Relaxed structures from a DFT study of self-trapped holes (a peroxide at charge +2) in amorphous Ga-Zn oxide (Ga:Zn = 1:5)

They can include metastable forms and reference structures, such as a clean host or a free molecule. Learned potentials proposed many of the starting structures, and made any amorphous part.

A periodic cell (Ga12O78Zn60), relaxed in r2SCAN:
150
Lattice="12.2873 0 0 0 12.2873 0 0 0 12.2873" pbc="T T T"
O 7.289 8.755 0.059
Zn 8.652 0.855 0.343
O 0.921 6.114 0.325
O 9.816 7.047 0.293
Zn 11.364 0.537 0.392
O 5.051 10.956 0.447
O 2.378 3.507 0.599
Zn 3.893 9.582 0.734
Zn 2.104 11.897 0.652
O 4.105 6.346 0.787
O 3.446 1.004 0.998
O 10.121 1.948 1.051
O 0.146 8.721 1.146
Zn 4.132 4.501 1.201
Zn 8.81 5.49 1.18
Zn 9.313 10.396 1.284
O 10.632 4.692 1.423
O 7.831 11.702 1.433
Zn 1.785 7.392 1.469
Zn 1.191 4.717 1.672
O 10.805 11.541 1.717
Zn 10.765 7.86 1.792
O 7.231 6.144 1.875
Zn 7.468 8.079 1.931
Zn 4.733 12.145 1.873
O 3.128 8.558 2.074
Zn 2.552 2.258 2.25
Zn 12.115 10.243 2.339
Zn 4.678 7.211 2.396
Zn 11.141 2.866 2.495
O 9.182 8.886 2.49
O 1.423 11.361 2.478
O 5.841 8.674 2.727
O 0.782 3.237 2.817
O 4.123 3.52 2.882
O 5.838 0.925 3.04
O 1.94 6.018 3.024
Ga 7.359 12.157 3.21
Zn 2.492 9.925 3.296
O 11.092 7.114 3.619
O 4.104 11.036 3.552
Zn 10.335 12.045 3.611
O 6.941 3.603 3.732
Zn 6.877 5.552 3.684
O 11.577 1.227 3.839
Ga 5.462 2.588 3.774
Zn 0.997 0.315 3.96
O 8.709 0.78 4.003
Zn 3.399 5.103 3.959
Zn 10.078 5.493 3.959
O 2.586 1.419 4.063
O 5.007 6.161 4.111
Ga 5.364 9.759 4.069
O 10.203 3.567 4.202
Zn 0.696 6.999 4.157
O 11.206 10.295 4.153
Zn 9.952 8.742 4.283
O 6.929 10.728 4.343
Zn 8.409 2.696 4.45
O 1.48 8.82 4.541
Zn 1.475 3.034 4.642
O 8.447 6.235 4.61
Zn 3.918 0.255 4.84
Ga 11.036 2.271 5.294
O 4.618 8.876 5.538
Zn 0.379 10.091 5.54
O 5.08 1.963 5.557
O 2.862 4.103 5.559
O 0.552 6.207 5.903
Zn 4.993 6.928 5.895
O 0.99 12.036 5.907
O 0.232 2.88 6.082
Zn 2.626 8.4 6.059
O 9.08 8.839 6.093
Zn 7.635 10.248 6.053
O 10.393 0.858 6.385
O 8.511 2.822 6.446
Zn 8.195 6.851 6.377
O 4.346 11.624 6.549
Ga 3.878 2.938 6.617
Zn 11.28 6.322 6.765
Zn 1.948 5.319 6.877
Zn 5.767 0.591 7.04
O 3.256 6.817 6.992
O 7.54 12.024 6.968
O 6.435 6.623 7.143
O 11.525 10.481 7.13
Ga 11.851 12.277 7.092
Ga 8.722 1.126 7.172
O 1.896 9.714 7.261
Zn 4.775 9.864 7.285
Zn 2.474 11.664 7.255
O 2.831 1.648 7.434
O 9.609 5.821 7.438
Ga 10.147 9.359 7.52
O 6.703 9.457 7.642
Zn 1.038 2.4 7.772
Ga 9.048 4.009 7.808
O 4.435 4.014 7.977
O 11.293 7.984 8.005
Zn 5.984 5.029 8.269
O 1.356 4.242 8.428
O 10.578 3.325 8.497
Zn 0.555 9.207 8.58
O 12.26 0.899 8.652
Zn 6.207 7.89 8.763
Zn 7.509 10.7 8.807
O 5.629 1.137 8.898
O 7.64 4.294 8.91
Zn 3.225 7.384 8.87
O 9.41 10.288 8.901
O 8.677 1.311 8.986
O 4.397 8.947 9.01
Zn 3.719 1.091 9.183
Zn 10.341 6.828 9.255
O 2.649 11.719 9.265
Zn 3.099 4.091 9.416
Zn 11.959 4.273 9.416
Zn 10.556 1.724 9.684
O 6.005 6.345 9.943
O 8.664 7.411 9.914
Ga 7.128 0.945 9.968
O 1.636 8.309 10.008
O 3.109 5.893 10.136
Zn 3.108 9.985 10.056
Zn 0.922 12.137 10.083
O 12.136 10.428 10.157
O 2.84 2.392 10.348
Zn 7.855 5.664 10.27
O 11.716 5.995 10.287
Ga 10.322 10.864 10.407
O 7.231 11.451 10.475
Zn 1.357 6.473 10.73
O 11.724 3.05 10.979
O 10.176 0.287 11.068
Zn 4.725 6.005 11.306
Ga 8.826 8.248 11.539
O 7.25 1.695 11.631
Zn 1.218 2.566 11.571
Zn 0.669 9.327 11.623
O 8.545 4.505 11.73
Zn 6.92 3.537 11.766
O 9.852 9.755 11.776
O 0.818 0.633 11.885
O 5.103 3.89 11.867
O 2.402 10.247 11.888
Zn 3.925 2.333 11.959
Zn 10.192 3.446 12.107
Zn 6.79 10.611 12.145
Zn 11.327 5.867 12.219

A periodic cell (Ga12O78Zn60), relaxed in r2SCAN:
150
Lattice="12.2873 0 0 0 12.2873 0 0 0 12.2873" pbc="T T T"
Zn 11.464 5.423 0.113
O 5.189 10.652 0.187
Zn 11.069 0.55 0.314
O 9.899 6.875 0.297
O 0.981 6.175 0.388
Zn 8.027 1.154 0.474
Zn 2.1 12.008 0.663
O 9.711 2.02 0.752
Zn 3.842 9.621 0.801
O 3.635 0.874 0.978
O 2.351 3.269 0.972
O 4.167 5.965 0.983
O 12.229 8.913 1.045
Zn 8.751 5.351 1.08
Zn 5.363 12.267 1.204
Zn 2.379 5.119 1.283
Zn 5.564 4.63 1.435
Zn 9.019 10.521 1.365
Zn 1.366 7.65 1.489
Zn 10.649 7.911 1.723
O 7.571 11.866 1.666
O 10.486 4.762 1.784
O 10.53 11.689 1.78
O 7.101 5.861 1.879
Zn 7.294 7.925 1.867
O 2.942 8.513 1.974
Zn 11.94 10.431 2.246
Zn 10.563 2.876 2.295
Zn 3.134 2.175 2.353
O 9.004 8.846 2.444
O 1.354 11.355 2.427
Zn 4.207 7.078 2.608
O 5.673 8.336 2.734
O 4.559 3.503 2.915
O 2.219 6.011 3.114
O 11.795 1.565 3.333
Zn 2.377 9.902 3.274
O 5.696 0.791 3.435
O 4.091 10.754 3.409
O 11.165 7.275 3.547
Ga 7.264 12.07 3.502
Zn 10.273 5.567 3.639
Zn 10.401 12.25 3.737
O 7.171 3.58 3.786
Zn 6.835 5.57 3.808
Zn 1.021 0.33 3.856
O 2.763 1.302 4.029
Zn 3.508 4.844 4.043
Ga 5.303 9.531 4.023
Ga 5.729 2.552 4.056
Zn 0.784 6.947 4.129
O 11.183 10.399 4.11
O 10.315 3.667 4.227
Zn 9.959 8.863 4.211
O 5.026 6.066 4.296
O 6.897 10.443 4.32
O 8.629 0.58 4.386
O 1.451 8.792 4.555
Zn 4.151 12.277 4.58
O 8.559 5.84 4.748
Ga 11.445 2.446 4.968
Zn 8.547 3.782 5.063
Zn 2.081 2.26 5.494
Zn 0.383 10.185 5.512
O 4.603 8.829 5.616
O 10.679 0.946 5.73
O 3.049 4.048 5.727
O 0.501 6.069 5.806
O 0.934 12.15 5.822
O 5.379 2.221 5.882
Zn 4.942 6.901 6.033
O 9.066 8.722 6.044
O 0.436 2.996 6.079
Zn 2.61 8.397 6.089
Zn 7.497 10.084 6.074
Ga 8.82 0.935 6.331
Zn 8.288 6.785 6.423
O 4.242 11.684 6.475
O 8.633 2.802 6.704
Zn 1.888 5.25 6.839
Zn 11.282 6.207 6.769
O 7.372 12.083 6.777
Ga 4.152 3.112 6.912
O 11.44 10.487 7.035
Zn 5.654 0.615 7.134
O 3.184 6.795 7.079
Ga 11.482 0.044 7.152
O 6.506 6.725 7.192
O 1.815 9.749 7.187
Zn 2.346 11.691 7.198
Zn 4.774 9.974 7.291
O 2.851 1.837 7.421
Ga 10.159 9.273 7.47
O 9.652 5.642 7.555
O 6.695 9.631 7.75
O 9.642 0.238 7.922
Zn 0.95 2.442 7.915
O 11.332 7.901 7.917
Ga 8.995 3.936 8.133
O 4.471 4.118 8.351
Zn 5.915 5.301 8.392
O 0.028 0.92 8.542
O 1.25 4.268 8.519
Zn 0.549 9.205 8.536
Zn 7.886 11.124 8.506
Zn 6.242 8.097 8.83
Zn 3.23 7.425 8.949
O 5.358 1.006 9.038
O 4.349 9.044 9.007
O 9.363 9.912 8.974
O 7.472 4.34 9.063
O 2.445 11.758 9.235
Zn 3.439 1.133 9.297
O 10.258 3.266 9.305
Zn 10.42 6.811 9.278
Zn 9.757 1.334 9.478
Zn 2.955 4.154 9.593
Zn 11.981 4.195 9.694
O 8.742 7.385 9.911
O 5.931 6.558 10.02
O 1.658 8.374 9.988
Zn 3.086 10.102 10.063
O 12.083 10.331 10.098
Zn 0.66 12.19 10.098
O 3.049 5.96 10.276
O 7.217 11.282 10.313
Ga 6.528 0.675 10.407
Zn 7.743 5.839 10.406
O 11.73 6.016 10.357
Ga 10.267 10.669 10.387
O 8.039 1.799 10.461
O 2.809 2.477 10.568
O 10.336 0.128 10.849
Zn 1.258 6.604 10.756
Zn 6.96 3.38 10.867
Zn 9.899 3.226 11.442
Zn 4.681 5.9 11.384
O 11.855 3.559 11.578
Ga 8.952 8.11 11.581
Zn 0.703 9.421 11.572
Zn 6.677 9.997 11.574
O 8.433 4.503 11.66
O 5.381 3.967 11.825
Zn 1.195 2.53 11.89
O 9.646 9.783 11.883
O 2.392 10.343 11.905
O 0.654 0.635 11.954
O 6.136 1.261 12.15
Zn 4.127 2.438 12.075
O 7.255 8.338 12.239

A periodic cell (Ga12O78Zn60, charge +2), relaxed in r2SCAN:
150
Lattice="12.2873 0 0 0 12.2873 0 0 0 12.2873" pbc="T T T"
O 7.302 8.618 0.085
O 1.03 6.284 0.226
Zn 8.537 0.831 0.269
O 9.795 6.948 0.342
Zn 11.309 0.529 0.388
O 5.065 10.838 0.394
Zn 2.191 11.948 0.614
Zn 3.84 9.537 0.705
O 2.204 3.289 0.789
O 3.614 0.991 0.92
O 4.082 6.02 0.934
O 9.983 1.952 0.951
Zn 8.487 5.508 0.977
O 12.278 8.79 1.115
Zn 2.305 5.126 1.176
O 11.125 4.51 1.29
Zn 9.272 10.42 1.353
O 7.759 11.706 1.437
Zn 5.449 4.666 1.46
Zn 1.458 7.558 1.604
Zn 10.665 7.842 1.839
O 10.738 11.611 1.78
Zn 4.882 12.1 1.769
O 6.914 5.963 1.871
Zn 7.366 8.022 1.956
O 3.031 8.504 2.007
O 9.874 4.695 2.101
Zn 2.927 2.264 2.26
Zn 12.069 10.305 2.325
O 1.44 11.338 2.416
Zn 4.41 7.143 2.519
O 9.085 8.857 2.51
Zn 10.459 2.681 2.625
O 5.736 8.512 2.735
O 4.389 3.545 2.822
O 2.007 5.959 3.012
O 5.784 0.835 3.207
Ga 7.398 12.149 3.24
Zn 2.494 9.899 3.276
O 4.141 10.938 3.433
O 11.108 7.162 3.636
O 11.681 1.415 3.734
O 7.053 3.614 3.723
Zn 10.392 12.12 3.698
Zn 1.016 0.308 3.815
Zn 6.848 5.578 3.844
O 8.747 0.866 3.945
Ga 5.59 2.582 3.864
Zn 10.043 5.535 3.948
O 2.704 1.355 3.954
Zn 3.383 4.943 3.981
Ga 5.383 9.685 4.037
O 4.961 6.082 4.185
Zn 0.706 6.887 4.157
O 11.213 10.357 4.167
Zn 9.962 8.773 4.285
O 6.956 10.662 4.292
O 10.208 3.573 4.435
O 1.462 8.769 4.483
O 8.424 6.309 4.62
Zn 4.161 0.175 4.67
Zn 8.409 2.743 4.683
Ga 11.227 2.339 5.327
Zn 1.966 2.328 5.394
O 4.61 8.838 5.515
Zn 0.428 10.109 5.513
O 5.202 2.008 5.635
O 3.011 4.022 5.652
O 1.006 12.156 5.829
O 0.46 6.045 5.856
Zn 4.948 6.886 5.943
Zn 2.623 8.38 6.007
Zn 7.652 10.228 6.022
O 9.099 8.841 6.086
O 0.381 2.829 6.232
O 10.426 0.929 6.328
Zn 8.18 6.899 6.411
O 4.363 11.631 6.448
O 8.314 2.818 6.616
Zn 11.207 6.253 6.748
Ga 4.122 3.001 6.782
Zn 1.895 5.237 6.825
O 7.59 12 6.905
Zn 5.812 0.53 7.014
O 3.186 6.786 6.975
Ga 11.877 0.036 7.058
O 1.877 9.771 7.123
O 11.553 10.529 7.099
Ga 8.754 1.104 7.182
O 6.418 6.62 7.189
Zn 4.774 9.874 7.219
Zn 2.515 11.692 7.189
O 2.857 1.728 7.376
O 9.527 5.799 7.502
Ga 10.193 9.377 7.482
O 6.69 9.432 7.584
Ga 8.967 3.993 7.924
O 11.326 7.975 7.914
Zn 1.062 2.41 8.034
O 4.53 3.998 8.206
Zn 5.989 5.139 8.4
O 10.531 3.31 8.517
O 1.351 4.283 8.491
Zn 0.571 9.256 8.496
O 12.259 0.88 8.664
Zn 3.218 7.397 8.828
Zn 6.141 7.937 8.786
Zn 7.55 10.574 8.786
O 5.602 1.03 8.869
O 4.378 8.98 8.948
O 9.447 10.261 8.883
O 8.681 1.222 8.995
O 7.577 4.242 9.127
Zn 3.712 1.103 9.248
Zn 10.392 6.89 9.228
O 2.627 11.746 9.209
Zn 11.905 4.29 9.423
Zn 3.06 4.141 9.493
Zn 10.547 1.682 9.691
Ga 7.105 0.778 9.918
O 8.742 7.5 9.92
O 1.664 8.385 9.895
O 6.024 6.434 10.041
Zn 3.107 10.013 10.023
O 12.102 10.405 10.133
Zn 0.904 12.092 10.089
O 3.133 5.95 10.17
Zn 7.9 5.822 10.293
O 11.728 6.025 10.274
O 2.868 2.431 10.423
Ga 10.295 10.843 10.417
O 7.267 11.308 10.462
Zn 1.345 6.59 10.619
O 11.746 2.987 10.917
O 10.144 0.26 11.078
Zn 7.039 3.467 11.055
Zn 4.702 5.91 11.369
O 7.163 1.646 11.516
Zn 1.183 2.483 11.63
O 8.626 4.508 11.628
Ga 8.889 8.239 11.589
Zn 0.65 9.376 11.601
O 9.84 9.775 11.84
O 0.784 0.562 11.9
O 5.338 3.948 11.887
O 2.386 10.264 11.855
Zn 3.989 2.555 12.044
Zn 10.225 3.442 12.005
Zn 6.79 10.46 12.109
Zn 11.431 5.946 12.223

A periodic cell (Ga12O78Zn60, charge +2), relaxed in HSE06:
150
Lattice="12.2873 0 0 0 12.2873 0 0 0 12.2873" pbc="T T T"
O 7.311 8.625 0.085
O 1.04 6.298 0.224
Zn 8.518 0.84 0.288
Zn 11.295 0.522 0.376
O 9.804 6.952 0.354
O 5.074 10.824 0.418
Zn 2.185 11.952 0.613
Zn 3.833 9.531 0.688
O 2.204 3.29 0.792
O 3.615 0.99 0.919
O 4.085 6.021 0.937
O 9.977 1.948 0.953
Zn 8.508 5.501 0.987
O 12.285 8.793 1.123
Zn 2.302 5.129 1.177
O 11.125 4.515 1.274
Zn 9.261 10.424 1.35
Zn 5.452 4.673 1.46
O 7.759 11.715 1.453
Zn 1.464 7.558 1.613
Zn 10.667 7.855 1.846
O 10.735 11.607 1.776
Zn 4.882 12.103 1.77
O 6.929 5.958 1.873
Zn 7.363 8.026 1.953
O 3.04 8.507 2.004
O 9.917 4.687 2.086
Zn 2.94 2.263 2.258
Zn 12.069 10.313 2.327
O 1.442 11.336 2.419
Zn 4.414 7.146 2.522
O 9.086 8.863 2.511
Zn 10.459 2.672 2.626
O 4.391 3.544 2.827
O 5.746 8.501 2.761
O 1.999 5.965 3.012
O 5.783 0.836 3.214
Ga 7.393 12.152 3.249
Zn 2.497 9.895 3.268
O 4.143 10.934 3.439
O 11.106 7.164 3.64
O 11.68 1.409 3.73
O 7.047 3.603 3.729
Zn 10.39 12.121 3.688
Zn 1.02 0.309 3.816
Zn 6.849 5.569 3.842
Ga 5.585 2.581 3.865
Zn 10.047 5.53 3.941
O 8.741 0.859 3.954
O 2.699 1.355 3.954
Zn 3.385 4.948 3.977
Ga 5.381 9.688 4.038
O 4.962 6.08 4.19
Zn 0.701 6.885 4.175
O 11.212 10.361 4.167
Zn 9.966 8.777 4.282
O 6.946 10.669 4.298
O 10.203 3.559 4.432
O 1.463 8.771 4.486
O 8.428 6.282 4.631
Zn 4.159 0.173 4.669
Zn 8.403 2.745 4.694
Ga 11.221 2.329 5.318
Zn 1.976 2.331 5.399
O 4.609 8.844 5.517
Zn 0.425 10.109 5.514
O 5.203 2.019 5.636
O 3.011 4.023 5.646
O 1.004 12.147 5.829
O 0.441 6.014 5.851
Zn 4.94 6.89 5.947
Zn 2.629 8.397 6.008
Zn 7.65 10.223 6.019
O 9.105 8.846 6.087
O 0.374 2.805 6.218
O 10.424 0.929 6.331
Zn 8.181 6.88 6.414
O 4.363 11.635 6.451
O 8.32 2.817 6.628
Ga 4.124 3.012 6.775
Zn 1.889 5.236 6.819
Zn 11.21 6.276 6.765
O 7.593 12.002 6.916
Ga 11.874 0.034 7.048
Zn 5.809 0.541 7.015
O 3.173 6.792 6.971
O 1.868 9.77 7.132
O 11.545 10.532 7.095
Ga 8.757 1.107 7.186
O 6.414 6.623 7.187
Zn 4.794 9.877 7.218
Zn 2.513 11.681 7.187
O 2.861 1.742 7.368
O 9.531 5.795 7.514
Ga 10.193 9.381 7.479
O 6.698 9.44 7.591
Ga 8.969 3.993 7.933
O 11.319 7.98 7.918
Zn 1.057 2.405 8.016
O 4.533 4.01 8.189
Zn 5.996 5.143 8.405
O 10.525 3.309 8.524
O 1.341 4.276 8.485
Zn 0.564 9.254 8.504
O 12.258 0.872 8.651
Zn 7.58 10.624 8.747
Zn 3.216 7.398 8.826
Zn 6.141 7.941 8.783
O 5.601 1.047 8.866
O 4.377 8.976 8.944
O 9.459 10.253 8.887
O 8.676 1.21 8.994
O 7.58 4.245 9.129
Zn 3.707 1.108 9.237
Zn 10.394 6.892 9.236
O 2.623 11.752 9.204
Zn 11.904 4.279 9.436
Zn 3.056 4.138 9.467
Zn 10.551 1.672 9.682
Ga 7.097 0.786 9.916
O 8.757 7.491 9.946
O 1.663 8.382 9.897
O 6.024 6.437 10.042
Zn 3.102 10.017 10.004
O 12.104 10.401 10.138
Zn 0.897 12.092 10.084
O 3.133 5.943 10.161
Zn 7.895 5.823 10.295
O 11.733 6.019 10.271
O 2.868 2.435 10.42
Ga 10.301 10.835 10.419
O 7.226 11.313 10.434
Zn 1.352 6.585 10.617
O 11.741 2.977 10.922
O 10.143 0.249 11.067
Zn 7.04 3.47 11.067
Zn 4.694 5.898 11.364
O 7.167 1.648 11.508
Zn 1.183 2.477 11.634
O 8.622 4.511 11.633
Ga 8.897 8.237 11.603
Zn 0.662 9.377 11.604
O 9.835 9.776 11.839
O 2.395 10.268 11.846
O 0.779 0.559 11.899
O 5.338 3.948 11.894
Zn 3.975 2.563 12.042
Zn 10.222 3.436 12.011
Zn 6.773 10.453 12.072
Zn 11.443 5.96 12.22

A periodic cell (Ga12O78Zn60), relaxed in HSE06:
150
Lattice="12.2873 0 0 0 12.2873 0 0 0 12.2873" pbc="T T T"
Zn 11.461 5.423 0.109
O 5.199 10.66 0.217
Zn 11.068 0.543 0.299
O 9.895 6.878 0.301
O 0.979 6.178 0.388
Zn 8.066 1.127 0.631
Zn 2.11 12.024 0.648
O 9.725 2.022 0.755
Zn 3.837 9.63 0.795
O 3.655 0.909 0.931
O 2.336 3.268 0.971
O 4.165 5.95 0.982
O 12.232 8.917 1.05
Zn 8.75 5.346 1.062
Zn 5.38 0.02 1.158
Zn 2.367 5.122 1.294
Zn 5.568 4.627 1.428
Zn 9.043 10.5 1.385
Zn 1.367 7.655 1.482
Zn 10.655 7.902 1.727
O 7.59 11.828 1.728
O 10.48 4.772 1.791
O 10.537 11.693 1.776
O 7.104 5.85 1.885
Zn 7.287 7.921 1.87
O 2.947 8.509 1.964
Zn 11.95 10.442 2.246
Zn 3.158 2.17 2.347
Zn 10.591 2.894 2.287
O 1.368 11.357 2.415
O 9.01 8.83 2.453
Zn 4.212 7.076 2.596
O 5.674 8.33 2.752
O 4.565 3.495 2.922
O 2.214 6.008 3.115
O 11.802 1.569 3.322
Zn 2.378 9.892 3.265
O 4.082 10.741 3.44
O 5.7 0.79 3.453
O 11.167 7.269 3.55
Ga 7.247 12.047 3.542
Zn 10.267 5.564 3.645
Zn 10.399 12.247 3.741
Zn 1.026 0.335 3.841
O 7.17 3.565 3.801
Zn 6.84 5.552 3.81
O 2.764 1.298 4.019
Zn 3.517 4.848 4.041
Ga 5.293 9.52 4.034
Ga 5.729 2.546 4.069
Zn 0.782 6.94 4.147
O 11.185 10.398 4.104
O 10.323 3.662 4.227
Zn 9.969 8.855 4.213
O 5.031 6.061 4.295
O 8.622 0.55 4.408
O 6.875 10.431 4.352
O 1.451 8.789 4.556
Zn 4.151 12.274 4.591
O 8.557 5.829 4.761
Ga 11.45 2.44 4.956
Zn 8.558 3.77 5.063
Zn 2.104 2.261 5.489
Zn 0.387 10.183 5.505
O 4.594 8.823 5.623
O 10.686 0.945 5.711
O 3.059 4.047 5.723
O 0.479 6.042 5.801
O 0.939 12.138 5.808
O 5.38 2.223 5.893
Zn 4.929 6.899 6.031
O 0.449 2.979 6.05
Zn 2.611 8.408 6.093
O 9.073 8.725 6.052
Zn 7.504 10.077 6.091
Ga 8.825 0.925 6.336
Zn 8.283 6.771 6.437
O 4.246 11.691 6.49
O 8.641 2.792 6.709
Zn 1.88 5.243 6.822
Zn 11.281 6.224 6.785
O 7.375 12.082 6.803
Ga 4.154 3.116 6.91
O 11.456 10.477 7.032
Ga 11.494 0.036 7.125
O 3.167 6.794 7.077
Zn 5.658 0.619 7.168
O 6.491 6.726 7.189
O 1.825 9.748 7.204
Zn 2.345 11.689 7.2
Zn 4.771 9.973 7.293
O 2.858 1.846 7.419
Ga 10.165 9.281 7.469
O 9.65 5.638 7.562
O 6.686 9.625 7.757
O 9.672 0.214 7.887
Zn 0.949 2.441 7.888
O 11.325 7.906 7.923
Ga 8.988 3.929 8.136
O 4.469 4.122 8.342
Zn 5.911 5.306 8.4
O 0.03 0.916 8.515
O 1.22 4.267 8.502
Zn 0.539 9.216 8.541
Zn 7.869 11.1 8.518
Zn 6.213 8.088 8.824
Zn 3.208 7.431 8.944
O 4.339 9.038 9.009
O 9.373 9.917 8.968
O 5.36 0.979 9.082
O 7.477 4.375 9.052
O 2.442 11.77 9.236
Zn 3.445 1.139 9.304
O 10.265 3.265 9.287
Zn 10.412 6.818 9.282
Zn 9.771 1.323 9.428
Zn 2.928 4.167 9.55
Zn 11.962 4.206 9.695
O 8.747 7.393 9.934
O 5.922 6.557 10.03
O 1.645 8.381 9.997
Zn 3.07 10.107 10.047
O 12.073 10.344 10.104
Zn 0.651 12.199 10.081
O 8.033 1.858 10.289
O 3.036 5.96 10.268
O 7.248 11.287 10.329
Ga 6.596 0.691 10.409
Zn 7.741 5.847 10.399
O 11.727 6.023 10.353
Ga 10.258 10.679 10.387
O 2.759 2.498 10.541
O 10.323 0.138 10.836
Zn 1.252 6.607 10.758
Zn 6.954 3.372 10.857
Zn 9.862 3.198 11.409
Zn 4.663 5.887 11.376
O 11.822 3.564 11.579
Ga 8.954 8.119 11.596
Zn 0.701 9.443 11.573
Zn 6.684 10.023 11.6
O 8.416 4.496 11.654
O 5.367 3.948 11.823
O 0.654 0.639 11.947
Zn 1.159 2.54 11.885
O 9.653 9.787 11.882
O 2.4 10.351 11.902
Zn 4.025 2.525 12.069
O 6.285 1.257 12.171
O 7.265 8.358 12.251

A periodic cell (Ga12O78Zn60, charge +1, net moment 1 μB), relaxed in r2SCAN:
150
Lattice="12.2873 0 0 0 12.2873 0 0 0 12.2873" pbc="T T T"
Zn 11.486 5.838 0.006
O 7.343 8.608 0.085
O 1.072 6.367 0.217
Zn 8.51 0.884 0.341
Zn 11.28 0.563 0.377
O 9.85 6.902 0.352
O 5.082 10.826 0.385
Zn 2.174 11.947 0.623
Zn 3.842 9.541 0.713
O 2.233 3.287 0.763
O 3.617 0.978 0.912
O 4.056 6.006 0.934
O 9.975 1.945 0.983
Zn 8.512 5.445 1.012
O 11.517 4.257 1.101
Zn 2.248 5.126 1.17
O 12.274 8.801 1.152
Zn 9.265 10.42 1.344
Zn 5.433 4.657 1.453
O 7.748 11.708 1.459
Zn 1.466 7.585 1.637
O 6.881 5.971 1.831
O 10.73 11.615 1.762
Zn 4.897 12.096 1.756
Zn 10.67 7.804 1.862
Zn 7.382 7.998 1.957
O 3.048 8.516 2.031
Zn 2.937 2.26 2.248
O 9.636 4.678 2.298
Zn 12.047 10.317 2.344
O 1.428 11.35 2.424
Zn 10.68 3.006 2.509
Zn 4.431 7.139 2.496
O 9.091 8.859 2.503
O 5.746 8.519 2.714
O 4.385 3.54 2.828
O 1.971 5.95 3.017
O 5.775 0.838 3.208
Zn 2.482 9.915 3.284
Ga 7.387 12.145 3.264
O 4.142 10.936 3.426
Zn 10.386 12.23 3.624
O 11.687 1.509 3.694
O 11.083 7.198 3.691
Zn 0.985 0.346 3.798
O 7.031 3.632 3.763
Zn 6.837 5.588 3.81
O 2.705 1.35 3.941
Ga 5.589 2.583 3.88
O 8.709 0.85 4.013
Zn 3.368 4.947 3.971
Zn 9.935 5.591 3.959
Ga 5.375 9.672 4.028
O 4.939 6.091 4.173
Zn 0.674 6.875 4.166
O 11.195 10.421 4.171
Zn 9.956 8.826 4.285
O 6.938 10.654 4.303
O 1.446 8.773 4.478
Zn 8.478 2.781 4.609
O 10.236 3.663 4.569
O 8.335 6.422 4.627
Zn 4.16 0.17 4.665
Ga 11.235 2.37 5.329
Zn 1.983 2.315 5.39
O 4.6 8.831 5.508
Zn 0.415 10.122 5.495
O 5.186 1.989 5.64
O 3.019 4.019 5.651
O 1.005 12.15 5.808
O 0.468 6.066 5.885
Zn 4.944 6.879 5.937
Zn 2.606 8.371 5.998
Zn 7.65 10.226 6.024
O 9.104 8.864 6.096
O 0.409 2.791 6.244
O 10.429 0.938 6.314
Zn 8.149 6.933 6.437
O 4.361 11.621 6.446
O 8.27 2.816 6.582
Zn 11.18 6.229 6.729
Ga 4.122 2.996 6.789
Zn 1.894 5.225 6.829
O 7.586 11.989 6.919
Ga 11.874 0.039 7.037
Zn 5.808 0.524 7.02
O 3.182 6.782 6.967
Ga 8.742 1.115 7.144
O 1.886 9.772 7.118
O 11.565 10.526 7.106
O 6.388 6.623 7.211
Zn 4.769 9.862 7.215
Zn 2.511 11.69 7.188
O 2.866 1.714 7.382
O 9.503 5.808 7.485
Ga 10.204 9.372 7.491
O 6.686 9.42 7.587
Ga 8.946 3.989 7.88
O 11.331 7.965 7.92
Zn 1.07 2.395 8.052
O 4.525 3.995 8.211
Zn 5.986 5.136 8.421
O 10.521 3.31 8.451
O 1.349 4.275 8.49
Zn 0.573 9.261 8.49
O 12.263 0.861 8.649
Zn 3.212 7.394 8.818
Zn 6.128 7.936 8.805
Zn 7.562 10.58 8.766
O 5.604 1.023 8.877
O 9.452 10.248 8.891
O 8.675 1.223 8.968
O 4.374 8.978 8.952
O 7.58 4.239 9.117
Zn 10.425 6.874 9.246
O 2.619 11.739 9.214
Zn 3.713 1.091 9.254
Zn 11.879 4.277 9.398
Zn 3.05 4.135 9.499
Zn 10.534 1.673 9.66
Ga 7.12 0.77 9.918
O 8.773 7.479 9.937
O 1.674 8.384 9.876
Zn 3.087 10.002 10.026
O 6.034 6.431 10.061
O 12.111 10.39 10.143
Zn 0.89 12.096 10.096
O 3.136 5.947 10.162
Zn 7.918 5.806 10.302
O 11.741 5.989 10.298
O 2.852 2.419 10.414
Ga 10.301 10.833 10.424
O 7.257 11.296 10.45
Zn 1.338 6.594 10.604
O 11.731 2.915 10.83
O 10.144 0.25 11.055
Zn 7.051 3.46 11.066
Zn 4.695 5.904 11.374
O 7.152 1.632 11.518
Zn 1.143 2.498 11.643
O 8.637 4.489 11.622
Ga 8.94 8.198 11.614
Zn 0.633 9.372 11.631
O 9.866 9.755 11.846
O 0.775 0.563 11.909
O 5.335 3.937 11.877
O 2.379 10.253 11.869
Zn 3.976 2.552 12.03
Zn 10.266 3.433 12.03
Zn 6.806 10.437 12.096
